{"compound": "O at the asymmetric 31° grain boundary (-5 -3 4)/(-3 2 1) in θ-CuAl2", "system": "lowest-energy configuration from the search, coverage 3.63 nm⁻²", "method": "PBEsol + Landauer transport", "remark": "the same calculation in r2SCAN missed its lab check on pure metals' clean boundaries; the solute changed the boundary's structure", "increase in resistance-area product over the clean boundary [fΩ m²]": 0.377, "resistance–area product (RA) [fΩ m²]": 1.31, "⟨R⟩ for electrons impinging from the (-5 -3 4) grain [%]": 56.9, "⟨R⟩ for electrons impinging from the (-3 2 1) grain [%]": 55.5, "G/A (Landauer) [×10¹⁵ S/m²]": 0.4292}
{"compound": "S at the Σ3 (112)[1-10] symmetric tilt grain boundary (coherent twin) in bcc Mo", "system": "substituting for Mo, 1.37 solute atoms per nm²", "method": "r2SCAN + Landauer transport", "remark": "this method missed its lab check on pure metals' clean boundaries; may not be converged", "increase in resistance-area product over the clean boundary [fΩ m²]": 0.117, "resistance–area product (RA) [fΩ m²]": 0.777, "mean electron reflectivity [%]": 48.2, "G/A (Landauer) [×10¹⁵ S/m²]": 0.6209}
{"compound": "interstitial C at the (10 -9 -1 7)/(5 -11 6 7) asymmetric grain boundary (22°) of hcp Ru", "system": "MLFF-screened site, rank 96 out of 101 counting from the most stable, areal solute concentration 0.84 atoms/nm²", "method": "PBEsol + Landauer transport", "remark": "the same calculation in r2SCAN missed its lab check on pure metals' clean boundaries", "increase in resistance-area product over the clean boundary [fΩ m²]": 0.054, "resistance–area product (RA) [fΩ m²]": 0.722, "⟨R⟩ for electrons impinging from the (10 -9 -1 7) grain [%]": 52.7, "⟨R⟩ for electrons impinging from the (5 -11 6 7) grain [%]": 53.9, "G/A (Landauer) [×10¹⁵ S/m²]": 0.7382}
{"compound": "Si substituting for Mo at the asymmetric 60° grain boundary (-9 3 4)/(-5 -1 20) in C11b MoSi2", "system": "areal antisite concentration of 6.63 nm⁻², lowest-energy geometry obtained", "method": "LAK + Landauer transport", "remark": "the same calculation in r2SCAN missed its lab check on pure metals' clean boundaries; includes any change in the boundary's own structure; a lower structure may exist; sensitive to the cell, as the crystal has few channels; may not be converged", "increase in resistance-area product over the clean boundary [fΩ m²]": 12.3}